The Bi_Si–Si_i complex in elemental silicon (charge 0, spin 1/2, about Cs symmetry, nucleus: Si with 4 Si at 2.29 to 2.36 Å, 3.69 Å from the atom with the most spin, mean of 2 alike) was studied in DD-PBE0 on HSE06 geometries (remark: the isotropic part lacks core polarization), where its ²⁹Si a_iso equals -33.7 MHz and its ²⁹Si dipolar hyperfine coupling T (A∥ = a_iso + 2T) equals -1.55 MHz.
Within r²SCAN on HSE06 geometries, a defect pair of a F substitutional on C and a vanadium substitutional on Si in 4H-carborundum (4H polytype, charge +1, spin 3/2, on the hexagonal site of C and the quasi-cubic site of Si, about C1 symmetry, nucleus: Si with 4 C at 1.86 to 1.89 Å, 3.12 Å from the atom with the most spin) (remark: this charge is never the stable one; a state with opposed spins is lower; the ground state is unsure; the isotropic part lacks core polarization) is found to have a ²⁹Si a_iso of -13.6 MHz and a ²⁹Si dipolar hyperfine coupling T (A∥ = a_iso + 2T) of -0.62 MHz.